HSE06 run on rutile (O₂Ti), Al replacing Ti, charge +1, spin 1, about Cs symmetry, nucleus: Al with 6 O at 1.87 to 1.95 Å, part of the defect, 1.95 Å from the atom with the most spin finished: atomic spin population (Voronoi partitioning) = -0.013 electrons, N_s↑ − N_s↓ in the atom's PAW sphere = -0.005 electrons, p-projected spin magnetization within the atom's PAW sphere = -0.008 electrons, d-orbital spin population in the atom's PAW sphere = -0.003 electrons
binary-encounter-Bethe (BEB) theory on Hartree-Fock orbitals with an ωB97M-V threshold run on gaseous SiH3(OiPr), name: isopropoxysilane (remark: not checked against measurements) finished: 12 eV total electron ionisation (EI) cross-section = 0.184 Å², 15 eV total electron ionisation (EI) cross-section = 1.08 Å², 20 eV total electron ionisation (EI) cross-section = 3.91 Å², 30 eV total electron ionisation (EI) cross-section = 8.41 Å², 50 eV total electron ionisation (EI) cross-section = 12.2 Å², 70 eV total electron ionisation (EI) cross-section = 13.1 Å²
optB88-vdW//rev-vdW-DF2 run on reaction HCl* → Cl* + H* on Si-terminated CoSi2(111) precovered with 8.1 Cl per nm², 1.12 nm² cell (remark: the same calculation in rev-vdW-DF2 missed its lab check on clean surfaces' barriers; the surface itself rearranges; the barrier may be too high, as the path starts above the reactants' lowest state) finished: barrier height from the adsorbed reactant to the transition state = 1.89 eV, reverse E_a relative to isolated adsorbed products = 1.28 eV
transition-state theory on r2SCAN+rVV10 run on pristine TiN(100), bis(tert-butylimido)bis(dimethylamido)molybdenum adsorbed on a full inhibitor layer of trimethoxy(propyl)silane (bound by Si(nPr)(OMe)3 → SiC5H13O2* + CH3O*; 1.7 per nm²), 1.78 nm² cell (remark: not checked against measurements; its electronic state is in doubt; with estimated vibrations) finished: base-10 logarithm of the rate constant for desorption of the intact molecule in s⁻¹ at 150 °C = 12.5
ωB97M(2)//PBE0-D3(BJ) run on the gas-phase reaction Si2Cl6 + H2O → SiCl3(OH) + SiHCl3 (remark: not checked against measurements; the barrier from the reactants' complex may be much higher) finished: one-step activation enthalpy at 298 K relative to the separated reactants = 154.0 kJ mol⁻¹
ωB97M-V//ωB97X-D3(BJ) run on gaseous InBr3(PMe3), name: tribromo(trimethylphosphine)indium finished: Br 4p weight in the hole orbital created by vertical ionization = 55 %, P 3p weight in the hole orbital created by vertical ionization = 27 %, C 2p weight in the hole orbital created by vertical ionization = 5 %, P 3s weight in the hole orbital created by vertical ionization = 5 %, H 1s weight in the hole orbital created by vertical ionization = 4 %, RMS radius of the orbital vacated by vertical ionization = 2.7 Å
harmonic transition-state theory on rev-vdW-DF2 run on the reaction CH3CH(CH3)OH* → CH3CH(CH2)OH* + H* on Mo(110) (remark: this method missed its lab check on barriers) finished: log10 k_fwd (s⁻¹) at 200 °C = 6.6, log10 k_fwd (s⁻¹) at 300 °C = 7.6, log10 k_fwd (s⁻¹) at 400 °C = 8.3, log10(k_rev/s⁻¹) at 300 °C, per site at unit coverages = 2.9, log10 of the reaction probability per incident gas molecule at 300 °C = -0.7
optB88-vdW//r2SCAN+rVV10 run on AlN(0001) with 3/4 ML NH₂ and 1/4 ML NH₃ on the top-layer Al atoms, bis(acetylacetonato)dicarbonylruthenium adsorbed, 1.00 nm² cell (remark: not checked against measurements; crowded by its periodic images; the polar slab has an unscreened field) finished: molecular E_ads, negative for exothermic adsorption = -0.95 eV
r2SCAN with HSE06 band edges run on C-type O₃Sc₂, P interstitial, with the pure elements as reservoirs (remark: a lower state may be missing; an unsure finite-size correction; not checked against measurements) finished: midgap formation energy = 3.48 eV, lowest-formation-energy charge state at midgap = 3 e
PBE0-D3(BJ)/SMD//B3LYP-D4 run on aqueous cleavage of the Si-Si bond of Si(SiH3)(PH2)(OH)-SiH3 (a cluster model of silicon with phosphorus) by F⁻, 3 further explicit waters, etchant at 1 mol/L, associative path (remark: this method missed its lab check) finished: Gibbs energy change ΔG for forming the prereaction complex from the separated reactants at 25 °C = 20.6 kJ mol⁻¹, ΔG_TS1 relative to the sum of the isolated reactants (Si–F bond making, T = 25 °C) = 47.4 kJ mol⁻¹, Gibbs free energy at 25 °C of adduct intermediate Int1 referenced to the infinitely separated reactants = 34.5 kJ mol⁻¹, Gibbs free energy of TS2 (Si–Si bond cleavage) relative to the separated reactants at 25 °C = 73.5 kJ mol⁻¹, Gibbs free energy of the second intermediate (bond cleaved, new group on the central atom) relative to the separated reactants at 25 °C = 54.3 kJ mol⁻¹, G(TS3, H transfer) − G(isolated reactants) at 25 °C = 54.8 kJ mol⁻¹
r2SCAN run on In-Ga-O in the amorphous phase (In:Ga at. ratio 2:1), Ga atom (bonded to 4 O; 2.50 Å from the defect) at interstitial H (charge -1; as H on metal; nearest metals In at 1.9 Å, In at 1.9 Å, Ga at 2.5 Å, Ga at 2.6 Å and In at 3.2 Å) (remark: such values missed their lab check; a learned potential made the glass; usually not the lowest form at this charge; includes a lasting rearrangement of the glass) finished: ⁷¹Ga quadrupolar coupling constant C_Q = 31.0 MHz, EFG tensor asymmetry = 0.15
optB88-vdW//rev-vdW-DF2 run on acac* + CH₃OH* → Hacac* + CH₃O* on Ru(101̄5), Hacac: acetylacetone (enol), acac: acetylacetonate (remark: the same calculation in rev-vdW-DF2 missed its lab check; a lower minimum lies just before the saddle) finished: energy barrier measured from the isolated adsorbed reactants = 0.28 eV
ωB97M-V/C-PCM//B3LYP-D4 run on the aqueous cleavage of the In-O bond of In(OH)2(H2O)-OSn(OH)3 (a cluster model of an oxide of In, Ga, Zn or Sn, such as IGZO or ITO) by H2O2 (keeping its O-O bond), 3 further explicit waters, etchant at 1 mol/L, a path on which the metal first binds the new group (remark: this method missed its lab check; includes the metal's uptake of water; the metal may hold too few waters; forms with a further bridge, which can be much lower, were left out) finished: free energy of the product complex with respect to the isolated reactants at 25 °C = -44.1 kJ mol⁻¹
harmonic transition-state theory on r2SCAN+rVV10//rev-vdW-DF2 run on the reaction AlFI2* → AlI2* + F* on Al-terminated Al3Ti(110) (remark: the same calculation in rev-vdW-DF2 missed its lab check on barriers) finished: log10 k_fwd (s⁻¹) at 200 °C = 6.5, log10 k_fwd (s⁻¹) at 300 °C = 7.7, log10 k_fwd (s⁻¹) at 400 °C = 8.5, log10(k_rev/s⁻¹) at 300 °C, per site at unit coverages = 10.8, log10 of the reaction probability per incident gas molecule at 300 °C = 0.0
DD-PBE0 run on Cl_i in a-Ga-Zn-O (Ga:Zn = 1:1), at a site where it rests at charge -1 as a chloride ion, with Cl bonded to Zn at 2.32 Å, Ga at 2.63 Å, Fermi level at the conduction band minimum, against ½Cl2 (remark: a learned potential made the glass; not checked against measurements; one site in one model) finished: E_f (q = -1) = -1.94 eV
HSE06 run on hexagonal La₇Ni₃ (P6₃mc), r2SCAN structure finished: product of bulk resistivity and electron mean free path for current along a, with constant mean free path = 35.5 ×10⁻¹⁶ Ω m², product of bulk resistivity and electron mean free path for current along c, with constant mean free path = 26.1 ×10⁻¹⁶ Ω m², ρλ (constant λ, from direction-averaged σ) = 31.7 ×10⁻¹⁶ Ω m²